[r2SCAN+rVV10] ZrO2 in Pca2_1: density = 6.03 g/cc, ΔE vs. competing phases = 11 meV atom⁻¹, cohesive energy of the solid = 7.68 eV/atom; vs experiment: ZrO2 (phase not stated): cohesive energy = 7.6 eV per atom; ZrO2 (α, P21/c): density = 5.68 g/cm³
[r2SCAN meta-GGA] LiNbO3-type TiZnO3: density = 5.22 g/cc, ΔE vs. competing phases = 35 meV atom⁻¹, cohesive energy of the solid = 5.55 eV/atom; vs experiment: TiZnO3 (R-3): density = 5.12 g/cm³ (298 K)